DFT results

Calculations on Hf5Te4 (110) (I4/m) (22.5 Å slab) with HSE06 yield a density of states within about 0.2 eV of the Fermi level of 0.411 states/eV per atom. With optB88-vdW, we obtain for the (100) surface of BaMg2AuSi (I4mm) (9.1 Å film) a density of states within about 0.2 eV of the Fermi level of 0.487 states/eV per atom. Calculations on InNiRhMg (F-43m) with r2SCAN yield a density of states within about 0.2 eV of the Fermi level of 0.538 states/eV per atom and a mean Fermi velocity of 4.572 10⁵ m/s. With PBEsol, we obtain for Ni5ZrB2 (100) (Immm) (6.7 Å slab) a density of states within about 0.2 eV of the Fermi level of 0.583 states/eV per atom. With PBEsol, we obtain for ZnV2N (10-10) (P63/mmc) (9.9 Å slab) a density of states within about 0.2 eV of the Fermi level of 0.608 states/eV per atom. With r2SCAN+D3(BJ), we obtain for Pt2IrMo3 (100) (P2/m) (9.7 Å slab) a density of states within about 0.2 eV of the Fermi level of 0.750 states/eV per atom. Calculations on a (311) slab of Pt (platinum) (7.1 Å slab) with BEEF-vdW yield a density of states within about 0.2 eV of the Fermi level of 1.891 states/eV per atom. Calculations on Ni2Pt2Fe (11-20) (R3m) (6.6 Å slab) with r2SCAN yield a density of states within about 0.2 eV of the Fermi level of 0.686 states/eV per atom, a spin polarisation near the Fermi level of -53.53 % and a largest spin moment on one atom of 3.317 μB. With SOGGA, we obtain for CuAg4 (001) (Cmcm) (8.0 Å slab) (remark: doubtful: the k-mesh, or the interpolation on it, may be too coarse) a density of states within about 0.2 eV of the Fermi level of 0.308 states/eV per atom. Calculations on the (100) surface of Ta2NbWRu2 (Cmmm) (6.7 Å film) with r2SCAN yield a density of states within about 0.2 eV of the Fermi level of 0.791 states/eV per atom. With r2SCAN, we obtain for the (110) surface of FeCo4Ge (C2/m) (12.6 Å film) a density of states within about 0.2 eV of the Fermi level of 0.780 states/eV per atom, a spin polarisation near the Fermi level of -61.10 % and a largest spin moment on one atom of 2.810 μB. Calculations on the (110) surface of CaRu2Ga3 (Cmcm) (18.1 Å film) with LDA yield a density of states within about 0.2 eV of the Fermi level of 0.599 states/eV per atom. Calculations on ZnAu2Ca2 (P4/mbm) with PBEsol yield a density of states within about 0.2 eV of the Fermi level of 0.517 states/eV per atom. Calculations on a (110)-oriented film of Al3AgY4 (approximately 10 Å thick, with Cd on the outermost Al sites) with HSE06 yield a density of states within about 0.2 eV of the Fermi level of 0.638 states/eV per atom. With v2-sregTM, we obtain for a 2D form of Sn2Te2Se (R-3m) (2-layer) (remark: doubtful: the k-mesh, or the interpolation on it, may be too coarse) a density of states within about 0.2 eV of the Fermi level of 0.457 states/eV per atom. With vdW-DF2, we obtain for MoZrGe (001) (Pnma) (16.6 Å slab) a density of states within about 0.2 eV of the Fermi level of 0.581 states/eV per atom. Calculations on Zn3TiZr2 (P4/mmm) with HISS yield a density of states within about 0.2 eV of the Fermi level of 0.237 states/eV per atom. With PBEsol, we obtain for ZnCuLa4 (110) (P4/mmm) (7.9 Å slab) a density of states within about 0.2 eV of the Fermi level of 1.179 states/eV per atom. With BLYP, we obtain for the (100) surface of Zr2WGe2 (P4/mbm) (6.8 Å film) a density of states within about 0.2 eV of the Fermi level of 0.996 states/eV per atom. Calculations on Pt2Hf (I4/mmm) with r2SCAN yield a density of states within about 0.2 eV of the Fermi level of 0.500 states/eV per atom and a mean Fermi velocity of 4.587 10⁵ m/s. Calculations on AgCa2 (I4/mmm) with PBEsol yield a density of states within about 0.2 eV of the Fermi level of 0.891 states/eV per atom, a mean Fermi velocity of 4.294 10⁵ m/s, a shear modulus (Hill average) of 14.84 GPa, a Young's modulus (Hill average) of 38.00 GPa, an elastic constant C11 of 53.14 GPa and an elastic constant C12 of 16.78 GPa. With r2SCAN, we obtain for CuPt2 (001) (Cmcm) (7.7 Å slab) a density of states within about 0.2 eV of the Fermi level of 0.898 states/eV per atom. With r2SCAN, we obtain for Ga2TaTi3C2 (11-20) (P3m1) (6.1 Å slab) a density of states within about 0.2 eV of the Fermi level of 0.586 states/eV per atom. With PBEsol, we obtain for the (110) surface of Co2AlSi (P4/mmm) (15.2 Å film) a density of states within about 0.2 eV of the Fermi level of 0.567 states/eV per atom. Calculations on AlTi4SiN2 (P-6m2) with r2SCAN yield a density of states within about 0.2 eV of the Fermi level of 0.439 states/eV per atom. With HSE06, we obtain for Zn2Ca2Sr (100) (Cmmm) (4.4 Å slab) a density of states within about 0.2 eV of the Fermi level of 0.665 states/eV per atom. Calculations on Hf6AlN (R-3) with mBEEF yield a density of states within about 0.2 eV of the Fermi level of 0.776 states/eV per atom. Calculations on Al3Cu2NiHfSc2 (010) (Amm2) (6.0 Å slab) with mBEEF yield a density of states within about 0.2 eV of the Fermi level of 0.920 states/eV per atom. With MS-B86bl, we obtain for a (001) film of HfGe (about 10 Å thick) a density of states within about 0.2 eV of the Fermi level of 0.320 states/eV per atom. Calculations on the (001) surface of ScHf4N4 (I4/m) (4.5 Å film) with r2SCAN yield a density of states within about 0.2 eV of the Fermi level of 0.392 states/eV per atom. Calculations on a sheet of BiTeSe4 (P-1) (3 layers) with HSEsol yield a density of states within about 0.2 eV of the Fermi level of 0.488 states/eV per atom. Calculations on IrTaSi (110) (Pnma) (4.9 Å slab) with v2-sregTM yield a density of states within about 0.2 eV of the Fermi level of 0.541 states/eV per atom.